Calculated properties

Task: estimate the rSCAN result for Ga5Sb2P2As [P1] (remark: doubtful: it includes the strain energy of another functional's geometry).
Answer: energy of mixing from Ga5P4As and Ga5Sb4As in the I-4 structure 26.88 meV/atom